- O-vacancy defect near the interface of an amorphous Al2O3 film on amorphous InGaZn4O7, site in the amorphous InGaZn4O7 film, 1.0 Å off interface 1, bonds to 1 aluminum, 2 gallium and 1 zinc: HISS (remark: one site in one model; shallow levels aren't counted; a lower structure may be missing) q(E_F = E_VBM), a-InGaZn4O7 2 e, q at E_F = E_CBM of amorphous InGaZn4O7 0.00 e
- an O vacancy with added NH near the interface of amorphous HfO2 on amorphous InGaZn4O7, 0.6 Å into the amorphous InGaZn4O7 from interface 1: HISS (remark: one site in one model; shallow levels aren't counted; the passivant doesn't stay bonded at the defect; includes a wider rearrangement of the stack) q(E_F = E_VBM), a-InGaZn4O7 4 e, q at E_F = E_CBM of amorphous InGaZn4O7 0.00 e